HSE06+D3 run on Hf2S3Te in C2/m, sheet, 4 layers finished: ionization potential = 5.39 eV
r2SCAN run on WReS4, two-dimensional crystal finished: ionization potential = 5.95 eV
HSE12s run on TaSe2H in No. 160, two-dimensional crystal, 3-layer stack (remark: doubtful) finished: ionization potential = 6.15 eV
HSE06 run on Rb2KRhF6 (110) in No. 225, 12.6 Å thick film finished: ionization potential = 5.96 eV
HSE06 run on iridium trifluoride (IrF3) in No. 167, (10-10) face, 7.1 Å thick film finished: ionization potential = 6.92 eV
rVV10 run on Ni2SeS3 in P-3m1, sheet, 1 layer finished: ionization potential = 5.65 eV
HSE06 run on ScInGa2N4 in C2/m, (010) surface, 7.8 Å film finished: ionization potential = 4.82 eV
HLE17 run on CaAuBiSe3 (010) in No. 11, 4.0 Å thick film finished: ionization potential = 6.43 eV
r2SCAN run on SrCa2Te3 (10-10) in No. 164, 11.8 Å thick film finished: ionization potential = 3.81 eV
r²SCAN+rVV10 run on Ag2HgSI2 in Cmc21, (100) surface, 20.3 Å film finished: ionization potential = 6.10 eV
HISS run on BeZn3Te4 in I-42m, (100) surface, 6.0 Å film finished: ionization potential = 5.96 eV
HSEsol run on Hg2SiS4 (100) in No. 121, 8.7 Å thick film finished: ionization potential = 6.92 eV
r2SCAN run on MgZn3SSe3 (010) in No. 8, 8.0 Å thick film finished: ionization potential = 6.27 eV
TM run on Ra2SrPo3 (10-10) in No. 164, 4.4 Å thick film finished: ionization potential = 4.25 eV
HISS+SOC run on ZrMo2SiC4 (11-20) in No. 156, 6.8 Å thick film finished: ionization potential = 4.22 eV
PBEsol run on GeSiC (110) in No. 109, 3.6 Å thick film finished: ionization potential = 4.49 eV
HISS run on Ti6CSb2 (101) in No. 225, 4.8 Å thick film finished: ionization potential = 4.38 eV
vdW-DF3-opt1 run on Ga4SeS3 in No. 12, two-dimensional crystal, 2-layer stack finished: ionization potential = 5.95 eV
r²SCAN+rVV10 run on ZrReS4 in No. 12, two-dimensional crystal, 2-layer stack finished: ionization potential = 5.94 eV
N12-SX run on NiTaO4 in I41md, (110) surface, 4.6 Å film finished: ionization potential = 8.81 eV
LDA run on CdSnS2 (11-20) in No. 186, 4.0 Å thick film finished: ionization potential = 5.40 eV
PBEsol run on Mg3MoN3 (001) in No. 63, 4.4 Å thick film finished: ionization potential = 3.01 eV
LDA run on InClBr2 in No. 5, two-dimensional crystal, 2-layer stack finished: ionization potential = 7.63 eV
PBEsol run on Y2NiF8 (110) in No. 12, 11.0 Å thick film finished: ionization potential = 5.13 eV